crystal  space group  case  method  result  experiment
Sb2Se2Te  R3m  Mg substituting for Sb (next to 3 Se and 3 Te), 1 in 14  LDA  theoretical widest band gap in the vicinity of the Fermi level 0.213 eV; theoretical occupied-unoccupied gap 0.000 eV  -
V2O5  Cc  neutral O vacancy (site 4 of 5), 28-atom cell  r²SCAN  net spin magnetic moment per cell 2 μ_B; largest local magnetic moment (spin contribution) 0.567 μ_B  -
tetragonal InAl₃Sb₄  P4̄m2  tin substituting for antimony (SnSb) (next to 4 Al), 1 out of 16  r²SCAN  lattice parameter a 4.416 Å; cell length c 12.65 Å; ⟨d⟩ from the doped site to its 4 NNs 2.674 Å; relative change in volume per atom 0.160 %  -
BaCa2RuFe2O9  P3m1  -  r²SCAN  crystal density 5.431 g/cm^3; mean NN distance 2.073 Å; lattice parameter a 5.491 Å; cell length c 6.725 Å; average distance from Ba to its 12 nearest neighbors 2.779 Å; average distance from Ca to its 12 nearest neighbors 2.730 Å  -
NiAs-type palladium monotelluride(101̄0) slab  -  thickness t = 10.8 Å  HSE  work function φ 4.92 eV  -
monoclinic Cs₂Tl₃IBr₄  Cm  -  PET-MAD-S 1.6+D3(BJ) (machine-learned potential)  G_H 3.55 GPa; Young's modulus (Voigt–Reuss–Hill average) 9.81 GPa; ω_max(Γ) of the simulation cell 100.1 1/cm; mixing energy relative to Cs₂Tl₃I₅ and Cs₂Tl₃Br₅ in the C2/m structure 3.468 meV per atom; ν_VRH 0.381; longitudinal wave speed c_L in a polycrystal 1.873 km/s  -
chalcopyrite CdSiAs2  I-42d  -  HSE12  theoretical energy band gap 1.76 eV  band gap = 1.55 eV (chalcopyrite)
monoclinic MgSn₄ZnO₆  Cm  nanosheet, 2-layer stack  r2SCAN+D3(BJ)  average electron effective mass 0.87 m_0  -